At the optB88-vdW//rev-vdW-DF2 level, the formation of Mo* and Cl* from MoCl* on the Mo(321) surface with Si preadsorbed at an areal density of 16.2 nm⁻² (periodic surface cell of 1.11 square nanometres) (remark: the same calculation in rev-vdW-DF2 missed its lab check on clean surfaces' barriers; the surface itself rearranges; the layer rearranges into a higher form than its reference, and a lower one may exist) shows a reverse barrier height, E<sub>b</sub>,rev, from products at infinite separation on the surface of 0.38 eV.
At the optB88-vdW//rev-vdW-DF2 level, HCl* → Cl* + H* on Si-terminated tetragonal MoSi<sub>2</sub>(112) with 14.5 preadsorbed O atoms per nm² (periodic surface cell of 1.24 square nanometres) (remark: the same calculation in rev-vdW-DF2 missed its lab check on clean surfaces' barriers; the surface itself rearranges; the layer rearranges into a higher form than its reference, and a lower one may exist; the layer has a lower arrangement that the search missed; may include a further rebuilding of the surface) shows a reverse barrier height, E<sub>b</sub>,rev, from products at infinite separation on the surface of 2.06 eV.
According to rev-vdW-DF2, CO<sub>2</sub>* → CO* + O* on Rh(211) precovered with 15.0 O/nm² (periodic surface cell of 1.07 square nanometres) (remark: this method missed its lab check on clean surfaces' barriers; an adsorbed state may be short-lived; the barrier may be too high, as the path starts above the reactants' lowest state; the layer rearranges into a higher form than its reference, and a lower one may exist; the search may have missed a lower arrangement of the layer) has a reverse barrier height, E<sub>b</sub>,rev, from products at infinite separation on the surface of 0.58 eV.
At the optB88-vdW//rev-vdW-DF2 level, Si<sub>2</sub>H<sub>6</sub>(ads) → SiH<sub>3</sub>SiH<sub>2</sub>(ads) + H(ads) on Ru(0001) at an O precoverage of 11.8 nm⁻² (periodic surface cell of 1.02 square nanometres) (remark: the same calculation in rev-vdW-DF2 missed its lab check on clean surfaces' barriers) shows a reverse barrier height, E<sub>b</sub>,rev, from products at infinite separation on the surface of 0.61 eV.